First-principles data

| crystal | system | theory | remark | quadrupole coupling C_Q of ¹¹⁵In [MHz] | field-gradient asymmetry η |
|---|---|---|---|---|---|
| amorphous In-Ga-Zn-O (In:Ga:Zn = 5:1:6) | In atom (bonded to 6 O; 3.85 Å from the defect) at interstitial H (charge -1; as H on metal; nearest metals Zn at 1.6 Å, Zn at 1.9 Å, In at 2.0 Å, Zn at 2.2 Å and In at 3.4 Å) | r²SCAN | such values missed their lab check, which had only other elements; a learned potential made the glass; usually not the lowest form at this charge | 157 | 0.21 |